{"compound": "ordered CdSe₀.₂₅Te₀.₇₅", "space_group": "#115", "method": "PET-MAD-S 1.6 (machine-learned potential)", "volume [Å³/atom]": 33.6}
{"compound": "Cs₃TaS₂Se₂", "space_group": "#42", "system": "(001)-plane biaxial strain: -1%", "method": "PBEsol", "lowest optical phonon at the zone centre (negative if imaginary) [cm⁻¹]": 33.60}
{"compound": "SrLaAuGa", "space_group": "F-43m", "system": "on the lattice of CaLaAuGa", "method": "PBEsol", "density of states within about 0.2 eV of the Fermi level [states/eV per atom]": 0.655, "mean Fermi velocity [10⁵ m/s]": 4.911}
{"compound": "YZrPSe", "space_group": "R3m", "method": "r2SCAN", "remark": "doubtful", "resistivity from phonons at 300 K (in the basal plane) [μΩ cm]": 47.76, "resistivity from phonons at 300 K (along c) [μΩ cm]": 154.7, "electron-phonon coupling constant λ": 0.278, "electrons' mean free path at 300 K [nm]": 7.836}